With r²SCAN+rVV10, we obtain for TaFeSi (Pnma, no. 62) a density of 10.84 g/cm³, an energy above competing phases of -64 meV/atom, a cohesive energy of 6.57 eV/atom and a states at Fermi level of 0.57 per eV per atom.
Calculations on pentlandite Co9S8 with DFT-r2SCAN yield a density of 5.69 g/cm³, a cohesive energy of 4.32 eV/atom and a states at Fermi level of 0.298 per eV per atom. As measured, it has a density of 5.22 g/cm³ (cobalt pentlandite, natural mineral, some Fe and Ni replacing Co) and a cohesive energy of 4.23 eV per atom.
Calculations on Ir5Be6Ga (Immm, no. 71) with DFT-r2SCAN yield a density of 13.81 g/cm³, an energy above competing phases of -27 meV/atom, a cohesive energy of 5.72 eV/atom and a states at Fermi level of 0.16 per eV per atom.
With r²SCAN+rVV10, we obtain for MgGa2SnN4 (Pc, no. 7) a density of 5.63 g/cm³, an energy above competing phases of 14 meV/atom and a cohesive energy of 4.44 eV/atom.
Calculations on EuZnGe (P63/mmc) with r²SCAN+rVV10 yield a density of 7.20 g/cm³, an energy above competing phases of -60 meV/atom, a cohesive energy of 3.40 eV/atom and a states at Fermi level of 0.54 per eV per atom.
Calculations on TaNb4C4 (I4/m, no. 87) with DFT-r2SCAN yield a density of 9.02 g/cm³, a cohesive energy of 7.77 eV/atom and a states at Fermi level of 0.34 per eV per atom.
With DFT-r2SCAN, we obtain for SbSiTe3 (R-3, no. 148) a density of 5.18 g/cm³, an energy above competing phases of -22 meV/atom and a cohesive energy of 2.95 eV/atom.
Calculations on Lu3SiC (Cmcm, no. 63) with DFT-r2SCAN yield a density of 9.46 g/cm³, an energy above competing phases of 10 meV/atom, a cohesive energy of 5.70 eV/atom and a states at Fermi level of 0.38 per eV per atom.
Calculations on Mn3FeAl4 (P4/mmm, no. 123) with DFT-r2SCAN yield a density of 5.01 g/cm³, an energy above competing phases of 14 meV/atom, a cohesive energy of 3.89 eV/atom and a states at Fermi level of 0.48 per eV per atom.
With rev-vdW-DF2, we obtain for MgAl2Se4 (R-3m, no. 166) a density of 3.85 g/cm³ and an energy above competing phases of 26 meV/atom.
With DFT-r2SCAN, we obtain for Ti5CuSb3 (P63/mcm, no. 193) a density of 7.05 g/cm³, an energy above competing phases of -33 meV/atom, a cohesive energy of 4.43 eV/atom and a states at Fermi level of 0.53 per eV per atom.
Calculations on Cu2BeGeSe4 (I-42m, no. 121) with r²SCAN+rVV10 yield a density of 5.43 g/cm³, an energy above competing phases of 35 meV/atom and a cohesive energy of 3.80 eV/atom.
With DFT-r2SCAN, we obtain for Zr2Cd3In3 (Pmmm) a density of 8.39 g/cm³, an energy above competing phases of -13 meV/atom, a cohesive energy of 3.04 eV/atom and a states at Fermi level of 0.29 per eV per atom.
Calculations on BaAu11In (C2/m, no. 12) with DFT-r2SCAN yield a density of 15.37 g/cm³, an energy above competing phases of 21 meV/atom, a cohesive energy of 3.49 eV/atom and a states at Fermi level of 0.28 per eV per atom.
Calculations on Pa3Si (Pm-3m, no. 221) with DFT-r2SCAN yield a density of 13.67 g/cm³, an energy above competing phases of 6 meV/atom, a cohesive energy of 6.27 eV/atom and a states at Fermi level of 1.86 per eV per atom.
With r²SCAN+U, we obtain for CaBiMg28Cr2O32 (C2/m, no. 12) a density of 4.03 g/cm³ and an energy above competing phases of 172 meV/atom.
With DFT-r2SCAN, we obtain for HfGeO4 (I41/a, no. 88) a density of 8.45 g/cm³, an energy above competing phases of -14 meV/atom and a cohesive energy of 6.42 eV/atom.
With DFT-r2SCAN, we obtain for Mn16NiRh15Si16 (Cm, no. 8) a density of 7.34 g/cm³, an energy above competing phases of 4 meV/atom, a cohesive energy of 5.14 eV/atom and a states at Fermi level of 0.28 per eV per atom.
With DFT-r2SCAN, we obtain for FeV15Si8O56 (R3) a density of 3.00 g/cm³, an energy above competing phases of 87 meV/atom and a cohesive energy of 5.89 eV/atom.
Calculations on Li5Sr2Pd5 (Pmmm) with MS2 yield a density of 5.75 g/cm³ and a states at Fermi level of 0.28 per eV per atom.
With DFT-r2SCAN, we obtain for Nb8Rh23Al (P4/mmm, no. 123) a density of 11.24 g/cm³, an energy above competing phases of 18 meV/atom, a cohesive energy of 6.23 eV/atom and a states at Fermi level of 0.53 per eV per atom.
With r²SCAN+rVV10, we obtain for CuSbSe (Pnma, no. 62) a density of 6.00 g/cm³, an energy above competing phases of 19 meV/atom and a cohesive energy of 3.36 eV/atom.
Calculations on SrSnO3 (P63/mmc, no. 194) with DFT-r2SCAN yield a density of 5.47 g/cm³, an energy above competing phases of 186 meV/atom and a cohesive energy of 5.01 eV/atom. As measured, SrSnO3 (perovskite, Pnma) has a density of 6.434 g/cm³ (from unit-cell volume).
With DFT-r2SCAN, we obtain for Zr2TlC (P63/mmc, no. 194) a density of 8.93 g/cm³, an energy above competing phases of -63 meV/atom, a cohesive energy of 6.02 eV/atom and a states at Fermi level of 0.28 per eV per atom. In the lab, Zr2TlC (P63/mmc) shows a density of 9.17 g/cm³ (M2AX (211 MAX phase), theoretical density from lattice parameters).